Computed values

r2SCAN meta-GGA run on TiMnPtAl (No. 216), at 300 kelvin finished: lattice thermal conductivity = 18 W/(m K), isotopically pure lattice thermal conductivity = 18 W/(m K), lattice thermal conductivity in 100 nm grains = 9.5 W/(m K), lattice thermal diffusivity = 6.6 mm²/s, isochoric heat capacity = 2.71 MJ/(m³ K), heat capacity weighted anharmonic linewidth percent of frequency = 0.43
r²SCAN+U and HSE06 run on KMn(CO3)F (No. 188) finished: largest shear thickness coupling k2 = 1.8 %, largest clamped film e31f = 0.23 C/m², largest harvesting figure = 0.82 GPa
r²SCAN+U run on CoGaAlO4 (P4122) finished: rms displacement along one axis at 298 K (Co) = 0.065 Å, rms displacement along one axis at 298 K (Ga) = 0.060 Å, rms displacement along one axis at 298 K (Al) = 0.060 Å, rms displacement along one axis at 298 K (O) = 0.065 Å
HSE06 with spin–orbit coupling run on Mg6Sn2Si (Immm), electrons finished: Seebeck coefficient at 600 K (doping 1e+18 per cm³) = -187 μV/K, Seebeck coefficient at 600 K (doping 1e+19 per cm³) = -360 μV/K, Seebeck coefficient at 600 K (doping 1e+20 per cm³) = -228 μV/K, Seebeck coefficient at 600 K (doping 1e+21 per cm³) = -75 μV/K
r²SCAN with spin–orbit coupling run on Sb2Te5 (No. 12), electron transport (remark: The undoped crystal's own electrons and holes change the coefficient by 10 μV/K or more up to 10¹⁹ per cm³ at 600 K and up to 10¹⁹ at 900 K, and the second set's often at heavier doping and lower temperature too. Those values hang on the gap, and on giving electrons and holes the same relaxation time. r2SCAN usually makes a gap too narrow. HSE06 gives these bands a gap of 0.49 eV) finished: highest power factor over relaxation time (with a coefficient of at least 100 microvolt per K, 300 K) = 4.9 ×10¹⁰ W/(m K² s), highest power factor over relaxation time (with a coefficient of at least 100 microvolt per K, 600 K) = 25 ×10¹⁰ W/(m K² s)
r²SCAN with spin–orbit coupling run on Hg2CdS3 (Cmc21) (remark: The undoped crystal's own electrons and holes change the coefficient by 10 μV/K or more up to 10¹⁸ per cm³ at 600 K and up to 10¹⁹ at 900 K, and the second set's often at heavier doping and lower temperature too. Those values, of which some even have their sign reversed, hang on the gap, and on giving electrons and holes the same relaxation time. r2SCAN usually makes a gap too narrow. HSE06 gives these bands a gap of 1.02 eV) finished: undoped conductivity over relaxation time (300 K) = 0.00039 ×10¹⁸ per Ω m s, undoped conductivity over relaxation time (600 K) = 0.068 ×10¹⁸ per Ω m s, undoped conductivity over relaxation time (900 K) = 0.46 ×10¹⁸ per Ω m s
r²SCAN+U run on CaNi4O8 (R-3m) finished: highest mode slope = 2.4 cm-1/GPa, highest mode Gruneisen parameter = 0.36, least Gruneisen parameter of modes from 50 cm-1 = -0.06, bulk modulus = 99 GPa
r2SCAN meta-GGA run on TiGeSi (No. 15), at 300 kelvin finished: cubic forces at classical thermal displacements percent of harmonic = 15, four phonon percent of heat carrying phonons scattering = 6, tunnelling percent of conductivity = 1